Calculations on h-BN with C substituting for B at (-1,-1), (0,0) and (1,0) and for N at (-1,-1), (1,-1) and (1,0) with ΔSCF with r²SCAN (spin-purified singlet) yield a zero-phonon line of 1.750 eV.

Calculations on 3C-SiC:ClV⁺ with strain (%) = (−1, −1, −1) with VASP (PBE, k-mesh) yield a zero-phonon line of 0.8268 eV, a S (Huang-Rhys factor) of 2.78 and a Stark dipole moment along z of -1.38 D.

With VASP (PBE, k-mesh), we obtain for NV⁻ in 3C-SiC with cap Ge+Ge+Ge a zero-phonon line of 0.8135 eV, a radiative time constant τR of 157 ns and a Stark dipole moment along z of 1.63 D.

Calculations on diamond NV⁻ (cap Ge, ε = (+2, +2, +2)%) with our DFT code (r²SCAN) yield a zero-phonon line of 1.666 eV, a S (Huang-Rhys factor) of 2.31 and a Stark dipole moment along z of 2.00 D.